First-principles data

| crystal | system | theory | remark | result |
|---|---|---|---|---|
| substitutional chlorine impurity (Cl_O) in amorphous In-Ga-Zn-O of composition In:Ga:Zn = 1:3:2 | on O site, pre-defect bond distances to Ga/In/In = 1.85/2.09/2.09 Å | HSE06 (relaxed in HSE06) | a learned potential made the glass; not checked against measurements; one site in one model | (+/−) transition level below the conduction band -0.23 eV |
| amorphous HfO2 with 6.7 OH per nm² | reaction O-H* + HfCp2Me2 → O-Hf(C5H5)Me2* + CpH (HfCp2Me2 = bis(cyclopentadienyl)dimethylhafnium) at a full inhibitor layer of acetic acid (bound by AcOH + OH* → C2H3O2* + H2O; 6.7 per nm²), less one molecule per cell,, 1.19 nm² cell, gas at 10 Pa | transition-state theory on optB88-vdW//r2SCAN+rVV10 | not checked against measurements; a surface atom is drawn up, over an unknown barrier; from a constrained structure, not a true saddle; one patch of a glass that a learned potential made; with estimated vibrations | common logarithm of the net per-site reaction rate in s⁻¹ at 150 °C, competition from other reactions ignored -21.4; common logarithm of the net per-site reaction rate in s⁻¹ at 250 °C, competition from other reactions ignored -17.8; common logarithm of the net per-site reaction rate in s⁻¹ at 350 °C, competition from other reactions ignored -15.4 |
| amorphous indium gallium zinc oxide with an atomic ratio of In:Ga:Zn = 3:1:2 | O atom (neighbours Zn at 1.90 Å (which has 4 O), In at 2.11 Å (4 O), In at 2.17 Å (6 O), In at 2.29 Å (5 O); 2.57 Å from the defect) at an O vacancy holding two H (charge 0; as two H on metals; the missing O was bonded to 2 In and 1 Ga; nearest metals Ga at 1.8 Å, In at 2.1 Å, In at 2.4 Å, Ga at 3.4 Å and Zn at 3.5 Å) | r2SCAN | not checked against measurements; a learned potential made the glass; with the core hole its sign may differ | ΔEB(O 1s, initial state) with respect to the pristine-film O average -0.18 eV; initial-state oxygen 1s core-electron binding energy minus that of the same atom without the defect -0.56 eV |
| La(C₅H₅)₃(cr) | molecules joined by long bonds, space group P21/c, 8 formula units per primitive cell, hypothetical packing copied from the Ho analogue | r2SCAN+rVV10//rev-vdW-DF2 | the same calculation in rev-vdW-DF2 missed its lab check on differences between like compounds | magnitude of the static lattice energy (vibrations neglected) 159.4 kJ mol⁻¹; ΔH_subl at 298 K (est., static energy less 2RT) 154.4 kJ mol⁻¹ |